According to r2SCAN+rVV10, Co2SrGe2 in I4/mmm, #139 has a density of 6.61 g/cm³, an energy above competing phases of -17 meV/atom, a cohesive energy of 4.38 eV/atom and a states at Fermi level of 0.29 per eV per atom.